r²SCAN+rVV10 run on Ge(100)-(2×1), with one OH and one H on each dimer, and every OH on the same side of the row, gain peak (mostly the umbrella of CH3 bonded to Si) in the infrared difference spectrum (after less before, reacting groups only, field normal to the surface, 20 cm-1 line width) of the step O-H* + SiMe3(NMe2) → O-SiMe3* + HNMe2, 1.3 nm² cell (remark: not checked against measurements; this method's intensities are noisy on Si and Ge, and weak ones by twofold or more; the product may have lower forms) finished: IR intensity increase ΔI per cell, as one line of the same peak height = 21 km/mol
r²SCAN+rVV10 run on bare α-quartz SiO2(0001), closed by siloxane bridges, gain peak (mostly the antisymmetric C-H stretch of CH3 bonded to C) in the infrared difference spectrum (after less before, reacting groups only, field normal to the surface, 20 cm-1 line width) of the step Hf(NEtMe)4 → Hf(NEtMe)3* + NEtMe*, 1.4 nm² cell (remark: not checked against measurements; the product may have lower forms) finished: IR intensity increase ΔI per cell, as one line of the same peak height = 21 km/mol